gaseous S(NMe2)2 (name: bis(dimethylamido)sulfur) was studied in ωB97M-V//ωB97X-D3(BJ) (remark: not checked against measurements), where its IE_v equals 8.25 eV and its adiabatic ionisation potential (AIP) equals 7.25 eV.